Computed values

## MgSiAs₂ (magnesium silicon arsenide) [No. 8]
PBEsol results
formation energy per atom: -0.2 eV atom⁻¹

## LuInC₃N₆ [No. 161]
r2SCAN+SOC results
calculated energy gap: 3.3 eV

## D03 triiron silicide, -1.6% uniaxial strain along [001]
HSE06 results
min. optical phonon freq. at Γ (imag. as negative): -108.6 cm^-1

## ZrTiTe₆ [No. 6]
HSE06 results
density of states N(E) averaged over approximately EF ± 0.2 eV: 0.244 states/eV per atom

## CsNa₂ScCl₆ [No. 146]
PBEsol results
mean atomic volume: 28 Å3/atom

## Al₂SnTe [No. 122]
r2SCAN+D3(BJ) results
min. optical phonon freq. at Γ (imag. as negative): 61.78 cm^-1
relative permittivity εr (electronic contribution, averaged over directions): 11.36
long-wavelength index of refraction (isotropic average): 3.371

## V₂Al [No. 63]
r2SCAN+D3(BJ)-ATM results
density of states N(E) averaged over approximately EF ± 0.2 eV: 0.806 states/eV per atom

## Mg₂GeO₄ (magnesium orthogermanate) [No. 227], -3% uniaxial strain along [001]
vdW-DF2 results
energy relative to the unstrained structure: 6.093 meV per atom
axial stress under uniaxial loading (tensile positive): -5.888 GPa

## MgLa₂SiO₆ [No. 12]
r2SCAN results
mean atomic volume: 11 Å3/atom

## SnPb₂CGe₂ [No. 119]
GAM results
formation energy per atom: 0.8 eV atom⁻¹

## Cu₄AgAl₅ [No. 123]
AM05 results
mean atomic volume: 14 Å3/atom

## CuAu-ordered copper aluminium diselenide, -1.6% uniaxial strain along [110]
PET-MAD-S 1.6+D3(BJ) (machine-learned potential) results
remark: without LO-TO splitting
highest phonon wavenumber at q = 0 (without LO–TO splitting): 390 cm^-1

## Al₂BPAs₂ [No. 156]
PBEsol results
directional harmonic mean hole mass ⟨1/mh*⟩⁻¹: 0.236 mₑ
Hill shear modulus: 45.99 GPa
Young's modulus E in the Hill approximation: 117.0 GPa
elastic stiffness coefficient c11: 138.5 GPa
elastic stiffness coefficient c12: 51.14 GPa

## SnMo₃Se₂Te₆ [No. 156]
TPSS results
remark: doubtful
density of states N(E) averaged over approximately EF ± 0.4 eV: 0.237 states/eV per atom

## SiGe₃O₈ [No. 10]
HSE06 results
calculated energy gap: 4.4 eV

## Zn₄Si [No. 121]
r2SCAN results
min. optical phonon freq. at Γ (imag. as negative): -51.61 cm^-1